First-principles data

| Formula | Symmetry | Functional | Smallest vertical gap relative to the band gap Eg, both from DD-r2SCANH [eV] |
|---|---|---|---|
| RbTa(BO3)2 | R-3, #148 | DD-r2SCANH with spin-orbit coupling | 0.02 |
| Cs3Cu3P2 | R-3m | DD-r2SCANH with spin-orbit coupling | 0.22 |
| vacancy-ordered double perovskite potassium hexachlorotitanate(IV) | - | DD-r2SCANH | 0.01 |
| Sn(NH3)2Br2 | Imm2 | DD-r2SCANH with spin-orbit coupling | 0.00 |
| Cs2PdS2 | Immm, #71 | DD-r2SCANH with spin-orbit coupling | 0.44 |
| delafossite CuGaO2 | R-3m | DD-r2SCANH with spin-orbit coupling | 1.30 |